Relaxed structures from a DFT study of C on Si's site near the interface of nitrided SiO2 on the polar faces of 4H-SiC

They can include metastable forms and reference structures, such as a clean host or a free molecule. Learned potentials proposed many of the starting structures, and made any amorphous part.

A periodic cell (C167H6N26O124Si243, charge +2), relaxed in HSE06:
566
Lattice="10.6704 11.089 0 -11.524 11.089 0 -0.4669 -0.38 26.8402" pbc="T T T"
C -3.541 11.744 0.57
C 7.562 11.772 0.559
C 3.266 7.272 0.693
C 0.196 7.925 0.689
C 1.61 13.092 0.717
C -9.477 13.16 0.743
C -5.275 17.53 0.746
C 2.821 18.362 0.673
C -0.97 2.943 0.827
C -4.762 6.493 0.761
N 8.134 8.613 0.818
C -1.404 13.954 0.811
C 0.82 16.008 0.816
C 1.203 5.051 0.883
N -2.723 8.764 0.918
N -5.673 9.559 0.904
N 5.337 9.558 0.889
N -0.558 10.935 0.921
N 4.574 12.451 0.945
N -1.858 5.814 1.034
N 2.428 10.223 0.961
N -8.568 10.297 0.996
N -6.503 12.469 0.956
N -4.463 14.642 0.986
N 6.666 14.687 0.996
N -7.358 15.349 0.993
N 3.769 15.355 0.984
N -2.374 16.751 0.987
C -2.276 20.209 1.069
N -0.878 22.128 1.105
Si -0.637 17.151 1.18
Si -6.034 7.849 1.311
Si 4.983 7.824 1.308
Si 1.974 8.527 1.344
Si -1.049 9.26 1.32
Si -3.969 9.989 1.294
Si 6.954 10.069 1.297
Si -1.799 12.171 1.332
Si 2.928 5.507 1.443
Si -3.049 7.065 1.431
Si -6.867 10.798 1.412
Si 4.086 10.754 1.387
Si 1.139 11.381 1.377
Si 9.289 12.267 1.366
Si -4.834 12.957 1.381
Si 6.24 12.993 1.375
Si -7.763 13.677 1.399
Si 3.325 13.656 1.375
Si 0.344 14.328 1.427
Si -2.791 15.101 1.446
Si -5.723 15.811 1.446
Si 2.505 16.552 1.42
Si -3.582 17.92 1.407
Si 0.764 3.336 1.454
Si -2.327 4.137 1.46
Si -0.168 6.24 1.486
Si -8.74 8.682 1.513
Si -9.865 11.481 1.46
Si 5.411 15.85 1.459
C -1.399 20.945 1.708
C -0.539 17.447 3.09
C -6.1 7.773 3.215
C 4.987 7.769 3.207
C 1.988 8.487 3.239
C -0.97 9.225 3.227
C -3.958 10.02 3.213
C 7.133 10.027 3.182
C -1.84 12.203 3.231
C -3.541 18.152 3.236
C -1.366 20.495 3.194
C 0.751 3.341 3.315
C -2.272 4.095 3.321
C 2.883 5.562 3.307
C -0.121 6.283 3.334
C -3.12 7.051 3.298
C -6.922 10.747 3.289
C 4.13 10.731 3.264
C -9.89 11.506 3.315
C 1.145 11.46 3.262
C 9.248 12.258 3.251
C -4.8 12.937 3.268
C 6.278 12.945 3.258
C -7.792 13.687 3.287
C 3.28 13.676 3.265
C 0.315 14.415 3.283
C -2.698 15.152 3.3
C -5.663 15.915 3.305
C 5.423 15.915 3.316
C 2.45 16.654 3.275
C 1.58 19.621 3.266
Si -0.978 15.672 3.847
Si -1.812 18.675 3.791
Si 0.308 1.63 3.923
Si 2.461 3.834 3.937
Si -0.553 4.566 3.945
Si -3.546 5.331 3.943
Si 4.581 6.058 3.918
Si 1.588 6.783 3.926
Si -1.406 7.532 3.926
Si -4.383 8.295 3.888
Si 6.688 8.295 3.856
Si -7.322 9.033 3.923
Si 3.698 9.002 3.879
Si 0.72 9.731 3.89
Si -2.249 10.473 3.872
Si 8.812 10.555 3.895
Si -5.214 11.232 3.92
Si 5.831 11.236 3.894
Si 2.848 11.957 3.908
Si -0.133 12.686 3.898
Si -3.105 13.423 3.916
Si 7.966 13.465 3.92
Si -6.08 14.179 3.922
Si 4.989 14.178 3.913
Si 2.02 14.913 3.91
Si -3.961 16.403 3.922
Si 4.152 17.147 3.914
Si 1.153 17.871 3.851
Si 0.335 20.894 3.925
Si -8.192 11.984 3.95
C -0.97 15.691 5.739
C 1.152 17.889 5.745
C -1.823 18.657 5.702
C 0.302 1.614 5.8
C 2.453 3.837 5.812
C -0.549 4.571 5.816
C -3.545 5.328 5.815
C 4.583 6.065 5.796
C 1.588 6.791 5.808
C -1.41 7.536 5.805
C -4.401 8.283 5.785
C 6.697 8.289 5.753
C -7.379 9.012 5.797
C 3.709 9.004 5.777
C 0.727 9.736 5.78
C -2.257 10.477 5.768
C 8.826 10.499 5.771
C -5.236 11.23 5.806
C 5.845 11.228 5.783
C -8.216 11.972 5.822
C 2.859 11.965 5.792
C -0.128 12.702 5.779
C -3.104 13.442 5.795
C 7.979 13.449 5.8
C -6.08 14.188 5.801
C 5.001 14.184 5.793
C 2.02 14.929 5.784
C -3.961 16.425 5.788
C 4.148 17.157 5.791
C 0.306 20.841 5.785
Si 0.739 3.345 6.428
Si -2.266 4.092 6.423
Si 2.879 5.568 6.427
Si -0.127 6.306 6.425
Si -3.116 7.05 6.434
Si -6.095 7.78 6.435
Si 4.995 7.787 6.419
Si 2.007 8.514 6.433
Si -0.976 9.256 6.425
Si -3.959 9.998 6.427
Si 7.121 10.003 6.415
Si -6.941 10.74 6.445
Si 4.135 10.73 6.419
Si -9.933 11.477 6.423
Si 1.151 11.461 6.404
Si -1.83 12.197 6.405
Si 9.26 12.215 6.416
Si -4.807 12.955 6.435
Si 6.275 12.953 6.427
Si -7.784 13.703 6.435
Si 3.296 13.692 6.413
Si 0.305 14.438 6.387
Si -2.68 15.184 6.387
Si -5.666 15.921 6.426
Si 5.421 15.914 6.429
Si 2.442 16.657 6.4
Si -0.557 17.414 6.371
Si -3.533 18.153 6.387
Si 1.581 19.601 6.422
Si -1.41 20.36 6.402
C -0.563 17.412 8.249
C -1.408 1.111 8.281
C 0.74 3.342 8.299
C -2.271 4.094 8.286
C -5.253 4.826 8.31
C 2.883 5.567 8.298
C -0.131 6.312 8.293
C -3.115 7.047 8.319
C -6.104 7.78 8.314
C 4.997 7.783 8.303
C -9.091 8.513 8.31
C 2.008 8.515 8.323
C -0.976 9.262 8.311
C -3.967 9.996 8.31
C 7.124 9.999 8.298
C -6.952 10.73 8.325
C 4.138 10.731 8.308
C -9.936 11.459 8.288
C 1.156 11.458 8.277
C -1.832 12.195 8.275
C -4.813 12.956 8.313
C 6.276 12.955 8.307
C -7.784 13.701 8.302
C 3.303 13.699 8.284
C 0.304 14.438 8.266
C -2.689 15.188 8.257
C -5.669 15.918 8.306
C 2.446 16.661 8.275
C -3.532 18.145 8.281
C -1.405 20.354 8.289
Si -1.003 2.845 8.875
Si -3.968 3.597 8.941
Si 1.169 5.102 8.898
Si -1.827 5.808 8.943
Si -2.681 8.774 8.949
Si 8.413 8.778 8.932
Si 5.418 9.5 8.947
Si -11.64 10.989 8.938
Si -0.542 10.986 8.939
Si -3.533 11.721 8.941
Si 7.557 11.723 8.938
Si 4.566 12.46 8.94
Si -9.484 13.175 8.898
Si 1.604 13.174 8.877
Si -1.43 13.932 8.856
Si -4.385 14.689 8.932
Si 3.712 15.422 8.944
Si 0.732 16.194 8.87
Si -2.252 16.903 8.915
Si -5.243 17.644 8.935
Si -0.136 19.116 8.942
Si -4.823 6.548 8.951
Si -7.809 7.281 8.956
Si 3.292 7.284 8.96
Si 0.295 8.024 8.959
Si -5.672 9.496 8.958
Si -8.664 10.238 8.961
Si 2.429 10.24 8.957
Si -6.521 12.462 8.952
Si -7.373 15.425 8.957
C -1.011 2.839 10.716
C 1.616 13.162 10.734
C -1.439 13.93 10.701
C 0.735 16.205 10.73
C -3.96 3.601 10.828
C 1.17 5.113 10.753
C -1.823 5.804 10.836
C -4.822 6.547 10.839
C -2.681 8.782 10.835
C -5.682 9.485 10.849
C 5.414 9.488 10.841
C -11.632 10.994 10.836
C -0.535 10.996 10.837
C -3.534 11.726 10.83
C 7.561 11.727 10.827
C -6.529 12.459 10.837
C 4.563 12.46 10.828
C -9.475 13.159 10.751
C -4.381 14.692 10.822
C 3.717 15.423 10.847
C -2.249 16.896 10.815
C -5.243 17.64 10.828
C -0.148 19.111 10.846
C -3.108 19.873 10.821
C -7.818 7.273 10.856
C 3.283 7.274 10.86
C 0.281 8.02 10.86
C -8.673 10.23 10.864
C 2.423 10.234 10.861
C -7.371 15.423 10.857
Si 0.734 3.339 11.147
Si 0.304 14.431 11.132
Si -1.388 1.147 11.437
Si -2.231 4.067 11.441
Si -3.106 7.051 11.438
Si -1.813 12.238 11.433
Si -4.821 12.968 11.44
Si 6.271 12.966 11.439
Si -2.655 15.159 11.43
Si -3.53 18.142 11.429
Si -5.235 4.825 11.479
Si 2.849 5.546 11.495
Si -0.118 6.28 11.494
Si -6.112 7.753 11.496
Si 4.989 7.755 11.491
Si -9.114 8.496 11.486
Si 1.986 8.499 11.487
Si -0.978 9.285 11.478
Si -3.976 10.003 11.457
Si 7.119 10.004 11.45
Si -6.956 10.728 11.465
Si 4.139 10.73 11.459
Si -9.933 11.487 11.506
Si 1.162 11.49 11.5
Si -7.816 13.695 11.467
Si 3.274 13.695 11.455
Si -5.653 15.917 11.477
Si 2.414 16.634 11.485
Si -0.548 17.37 11.481
Si -1.406 20.372 11.474
C 0.735 3.332 12.867
C 0.307 14.424 12.854
C -1.37 1.174 13.331
C -3.099 7.062 13.297
C -3.988 10.014 13.338
C 7.109 10.013 13.332
C 4.135 10.715 13.345
C -1.796 12.266 13.326
C -4.839 12.98 13.305
C 6.255 12.977 13.304
C -2.619 15.144 13.344
C -3.523 18.152 13.291
C -2.195 4.052 13.354
C -5.194 4.833 13.388
C 2.827 5.505 13.429
C -0.128 6.255 13.441
C -6.131 7.723 13.412
C 4.97 7.724 13.409
C -9.132 8.485 13.367
C 1.967 8.488 13.367
C -0.986 9.317 13.382
C -6.961 10.714 13.351
C -7.835 13.706 13.369
C 3.259 13.705 13.36
C -5.614 15.925 13.388
C 2.394 16.594 13.419
C -0.556 17.344 13.433
C -1.414 20.403 13.38
C -9.933 11.508 13.488
C 1.164 11.51 13.482
Si 0.358 1.843 13.89
Si -2.692 2.36 13.922
Si 2.211 3.739 13.884
Si -0.373 4.385 13.896
Si -3.434 5.335 13.919
Si -7.417 8.984 13.927
Si 3.683 8.985 13.925
Si -2.294 10.561 13.941
Si 8.8 10.557 13.94
Si -5.268 11.256 13.943
Si 5.826 11.254 13.939
Si -0.069 12.935 13.88
Si -3.116 13.452 13.919
Si 1.782 14.828 13.873
Si -0.8 15.475 13.885
Si -3.855 16.425 13.918
Si -1.42 7.587 13.954
Si -4.399 8.267 13.967
Si 6.701 8.267 13.962
Si -8.189 11.982 14.003
Si 2.906 11.982 13.996
Si -6.101 14.222 13.989
Si 4.991 14.219 13.985
Si -1.847 18.674 13.956
Si -6.549 5.961 14.052
Si 4.556 5.964 14.057
Si 1.567 6.737 14.082
Si -10.381 9.744 14.066
Si 0.718 9.747 14.064
Si 1.136 17.821 14.084
C 0.734 3.301 15.179
C 0.306 14.393 15.167
H -4.387 8.264 15.446
H 6.718 8.263 15.441
O -3.138 5.458 15.529
O -7.618 8.94 15.547
O 3.483 8.944 15.545
O -3.554 16.546 15.528
O -2.712 2.19 15.559
O -2.547 10.75 15.572
O 8.544 10.741 15.572
O -7.882 12.065 15.622
O 3.209 12.063 15.617
O -3.133 13.287 15.556
O 4.562 5.677 15.696
N -1.593 7.781 15.663
N -5.222 11.51 15.681
N 5.868 11.504 15.679
N -6.147 14.199 15.749
N 4.941 14.193 15.744
O 4.115 16.758 15.689
N -2.017 18.864 15.67
N 0.735 9.43 15.806
N 0.307 20.515 15.808
N 1.635 6.802 15.857
N 1.201 17.883 15.865
Si 7.488 11.845 16.185
Si -3.601 11.854 16.186
H 0.718 3.271 16.267
Si -8.971 8.437 16.286
Si 2.129 8.444 16.285
Si -6.466 12.561 16.285
Si 4.624 12.557 16.284
H 0.29 14.363 16.255
Si -2.104 6.323 16.423
Si -2.526 17.405 16.434
O -0.732 5.449 16.681
Si -0.618 8.778 16.689
Si -6.503 15.587 16.738
Si 4.581 15.581 16.729
O -1.154 16.534 16.704
Si -1.044 19.866 16.695
Si 0.611 6.262 17.169
Si 0.187 17.35 17.194
O -4.972 5.17 17.699
O -2.867 6.762 17.747
O 0.031 7.687 17.713
O -5.392 16.259 17.723
O -0.397 18.778 17.725
O -8.522 8.432 17.815
O 2.58 8.447 17.813
O -1.323 9.695 17.817
O -3.611 11.963 17.765
O 7.476 11.954 17.764
O -7.594 15.019 17.839
O 3.496 15.016 17.838
O -3.288 17.835 17.763
O -1.739 20.793 17.824
O -6.62 12.605 17.9
O 4.47 12.604 17.9
Si -4.217 6.34 18.511
Si -4.635 17.426 18.54
O 1.15 5.655 18.597
O 0.721 16.758 18.637
O -5.133 7.667 18.674
O 5.978 7.666 18.706
O 0.283 0.663 18.843
O -0.14 11.735 18.826
Si -7.522 13.672 18.75
Si 3.566 13.67 18.751
O -9.003 13.075 18.971
O 2.086 13.071 18.971
Si -1.083 10.468 19.209
Si -1.51 21.569 19.216
O -5.062 10.329 19.308
O 6.029 10.327 19.323
Si -3.899 11.464 19.263
Si 7.19 11.462 19.264
Si -8.631 8.854 19.352
Si 2.467 8.85 19.355
O -9.029 10.418 19.385
O 2.077 10.417 19.403
Si -9.797 11.83 19.576
Si 1.294 11.824 19.576
Si -5.56 8.828 19.716
Si 5.537 8.828 19.742
O -2.52 10.834 19.775
O 8.572 10.839 19.773
O -3.658 5.8 19.921
Si 0.679 6.369 20.015
O -7.148 8.77 19.97
O 3.948 8.758 19.98
O -4.084 16.902 19.964
Si 0.233 17.484 20.048
O -0.957 6.202 20.123
O 1.432 7.825 20.082
O -4.107 12.801 20.144
O 6.978 12.802 20.139
O -1.401 17.303 20.111
O 1.006 18.93 20.1
O -6.891 13.867 20.218
O 4.185 13.871 20.224
O -0.381 9.807 20.553
O -0.814 20.914 20.57
Si -2.296 5.501 20.738
O -2.178 3.873 20.85
Si -2.715 16.59 20.766
O -2.602 14.963 20.876
O -4.879 8.432 21.121
O 6.212 8.452 21.157
O -10.094 11.953 21.179
O 0.973 11.953 21.175
Si -3.189 2.697 21.329
Si -3.604 13.772 21.346
O 1.185 5.649 21.384
O 0.664 16.814 21.475
Si -6.392 13.676 21.735
Si 4.697 13.693 21.739
Si -10.894 10.688 21.829
Si 0.201 10.666 21.821
O -4.977 14.445 21.91
O 6.113 14.464 21.891
O -2.541 6.095 22.216
O -3.512 10.399 22.155
O 7.63 10.401 22.164
O -6.079 12.14 22.169
O 5.012 12.158 22.175
O -2.887 17.182 22.262
O -2.472 1.832 22.504
Si -4.503 9.178 22.48
Si 6.628 9.194 22.506
O -2.881 12.895 22.509
O -7.541 14.172 22.744
O -0.566 0.078 22.783
O -9.866 9.911 22.821
O 1.262 9.902 22.786
O -1.008 11.103 22.777
O 3.567 14.203 22.766
Si 1.288 5.756 22.984
Si -2.563 11.382 22.997
Si 8.545 11.42 22.997
Si 0.867 16.892 23.065
O -5.805 9.77 23.23
O 5.36 9.81 23.287
O 2.338 6.888 23.449
O -3.777 8.132 23.43
O 7.371 8.142 23.442
O 1.835 4.346 23.525
Si -3.374 6.586 23.481
Si -6.252 11.286 23.526
Si 4.864 11.316 23.543
O 1.408 15.46 23.539
Si -3.738 17.689 23.514
O 1.972 18.005 23.456
O -4.711 5.691 23.691
O -0.092 6.093 23.747
O -5.063 16.777 23.709
O -7.813 11.296 23.863
O 3.306 11.279 23.879
Si 3.187 3.641 24.015
Si 2.752 14.741 24.035
O -0.408 17.265 23.999
Si 2.042 10.329 24.141
Si -9.075 10.361 24.161
O -2.915 11.043 24.565
O 8.193 11.104 24.572
O 4.211 4.658 24.749
O 4.588 7.29 24.66
Si 5.3 5.841 24.805
O -2.462 6.522 24.798
O -6.501 7.312 24.781
Si -8.091 7.541 24.798
Si 2.992 7.497 24.779
O -5.407 11.867 24.803
O 5.707 11.956 24.8
O 3.747 15.771 24.798
O -2.833 17.668 24.848
Si -5.805 5.843 24.85
O 2.567 9.027 24.919
O -8.541 9.062 24.945
Si -0.976 6.041 25.095
O 1.097 11.186 25.125
O -8.875 13.624 25.076
O 2.199 13.617 25.067
O -10.004 11.216 25.168
O -0.49 13.18 25.231
Si -1.425 17.029 25.225
O -0.047 2.155 25.259
O -2.823 2.361 25.383
O -3.29 13.369 25.379
O -1.637 15.44 25.428
O -1.122 4.466 25.494
Si -3.943 11.867 25.517
Si 7.171 11.955 25.506
Si 1.439 1.655 25.697
Si 1.002 12.7 25.676
Si -1.361 2.911 25.845
Si -1.821 13.891 25.826
O 2.553 6.691 26.13
O -0.303 7.126 26.139
O 2.061 17.842 26.145
O -4.98 5.832 26.237
O -5.44 16.946 26.217
H 0.776 4.677 26.635
H 0.448 15.572 26.568
O -0.957 17.736 26.665
